Calculated properties

Crystal, Symmetry, Case, Functional, Remark, Result
Al3 Co1 Cu1 Ir1, #99, -, PBEsol+SOC, -, calculated band gap 0.00 eV
Ba2 Nb2 O7, #12, uniaxial strain ε = -1.5% along [010], r2SCAN meta-GGA, without LO-TO splitting, highest zone-center phonon frequency 889 cm-1
Se4 Si1 Tl2 Zn1, #121, -, GGA-PBEsol, -, bulk modulus 33 GPa
Al2 Bi1 In3 P4, #160, -, r2SCAN meta-GGA, -, lowest optical phonon at the zone centre (negative if imaginary) 34.20 cm⁻¹; mean lattice thermal conductivity at 300 K 20.71 W/(m K); lattice thermal conductivity across the c axis at 300 K 24.97 W/(m K); mean lattice thermal conductivity at 300 K with a single isotope of each element 20.77 W/(m K)
Cd2 Pb1 S1 Se1 Te1, #107, -, PET-MAD-S 1.6 (machine-learned potential), -, volume 26.2 Å³/atom
Cd1 Na1 O2 Tl1, #12, -, MVS, -, hole mass (harmonic mean over directions) 1.202 m_e
Ba2 Ge4 Ni2 Sb1 Sn1, #38, -, GGA-PBEsol, -, calculated band gap 0.00 eV
Ba1 Rh2 Sn2, #139, -, HSE06 hybrid DFT, -, density of states within about 0.2 eV of the Fermi level 0.288 states/eV per atom